Within hybrid DFT (HSE06), Cs4OBrI (space group #107) is found to have a calculated band gap of 1.89 eV. AuIn2AsTe2 (space group #119) was studied in PET-OMAD-S (machine-learned potential), where its elastic stiffness constant C44 equals 24.16 GPa, its isotropic Poisson ratio (VRH) equals 0.353, its polycrystalline P-wave velocity equals 3.282 km/s, its polycrystalline shear wave velocity equals 1.563 km/s and its elastic-constant Debye temperature TD equals 166.2 K. Within PBEsol+D3, ordered Mg0.375Zn0.625S (space group #156) (remark: doubtful: it includes the strain energy of another functional's geometry) is found to have a formation energy of -1.09 eV atom⁻¹. Within DD-r2SCANH, Ti3GeO8 (space group #12) is found to have a calculated Eg^dir of 3.272 eV.